orthorhombic Ba6AgIn3 (Amm2, No. 38)
functional: r2SCAN+rVV10
formation energy per atom: -0.37 eV atom⁻¹

orthorhombic neodymium tritelluride (Cmcm, No. 63)
functional: DFT (r2SCAN)
formation energy per atom: -1.15 eV atom⁻¹